Simulation summary

We ran r²SCAN on interstitial F at the Σ5 (310)[001] symmetric tilt grain boundary in fluorite CoSi2 (1.12 solute atoms/nm²) (remark: not checked against measurements; a lower structure may exist) and found that its energy of segregation from the same kind of site in bulk CoSi₂ to the most stable site (negative if bound) is -2.69 eV.